Simulation summary

Calculations on Fr₃CsH₄O₄ in #1 with DFT (r2SCAN) yield a volume of 20 Å³ per atom.

With DFT (PBEsol), we obtain for Ta₄MoVC₆ in #12 a volume of 11 Å³ per atom.

Calculations on SrTiN₂ in #129 with hybrid DFT (HSE06) yield a volume of 14 Å³ per atom.

Calculations on SrCoZnP in P4/nmm with MACE-MPA-0 (machine-learned potential) yield a volume of 20 Å³ per atom.

Calculations on BeZnTe₂ in #122 with DFT (r2SCAN) yield a volume of 25 Å³ per atom.

With PET-OMAD-S (machine-learned potential), we obtain for Y2ScC in C2/c a volume of 23 Å³ per atom.

Calculations on Na2SnCl4 in Cmmm with DFT (LDA) yield a volume of 24 Å³ per atom.

Calculations on CaY₂HfP₄ in #10 with GAM yield a volume of 21 Å³ per atom.

With EAM (force field), we obtain for Co₄Pt₃Pd₂Ni in #123 a volume of 13 Å³ per atom.

Calculations on Rh8Sn in I4/mmm with r2SCAN+D3(BJ) yield a volume of 14 Å³ per atom.

With DFT (PBEsol), we obtain for Sc₂InSi₂ in #127 a volume of 18 Å³ per atom.

With hybrid DFT (HSE06), we obtain for LaY₃Ru₄Pb₄Si₄ in #8 a volume of 21 Å³ per atom.

With hybrid DFT (HSE06), we obtain for La₄Ti₂N₄TeS₃ in #38 a volume of 19 Å³ per atom.

Calculations on Mg₂NiO₃ in #164 with DFT (r2SCAN) yield a volume of 9 Å³ per atom.

Calculations on Nb2Ru in Fmmm with vdW-DF3-opt2 yield a volume of 16 Å³ per atom.

Calculations on Pb4SnSSe4 in I4/m with DFT (PBEsol) yield a volume of 27 Å³ per atom.

With HSE06+D3, we obtain for BaAu₂F₁₂ in #115 a volume of 18 Å³ per atom.

With SevenNet-l3i5 (machine-learned potential), we obtain for SrPdNiSb2 in P4/nmm a volume of 23 Å³ per atom.

Calculations on BaNiSn2 in R-3m with DFT (r2SCAN) yield a volume of 27 Å³ per atom.

Calculations on Ni₇GaAs₂ in #139 with DFT (r2SCAN) yield a volume of 12 Å³ per atom.

With DFT (r2SCAN), we obtain for Zr₆CoIn₂ in #189 a volume of 22 Å³ per atom.

Calculations on CuAg3Cd2Si2Te8 in C2 with DFT (r2SCAN) yield a volume of 31 Å³ per atom.

With hybrid DFT (HSE06), we obtain for Mg₂STe in #160 a volume of 28 Å³ per atom.

Calculations on Li₂CdSiSe₄ in #121 with DFT (LDA) yield a volume of 23 Å³ per atom.

Calculations on Ca₆CuPd₂Au₃ in #65 with DFT (r2SCAN) yield a volume of 23 Å³ per atom.

Calculations on ZrSeS in #74 with PET-OMAD-S (machine-learned potential) yield a volume of 24 Å³ per atom.

With DFT (PBEsol), we obtain for HfTiPdCu in P4mm a volume of 16 Å³ per atom.

Calculations on CsTl2NbTe4 in I-42m with DFT (r2SCAN) yield a volume of 41 Å³ per atom.

Calculations on Y₅Ir₂O₁₂ in #12 with DFT (r2SCAN) (remark: doubtful) yield a volume of 13 Å³ per atom.

Calculations on Lu₄ZrTi₃O₁₄ in #166 with DFT (r2SCAN) yield a volume of 12 Å³ per atom.

With DFT (r2SCAN), we obtain for YMn₂Ga₄ in #139 a volume of 17 Å³ per atom.

Calculations on MgSnO₂ in #25 with rVV10 yield a volume of 18 Å³ per atom.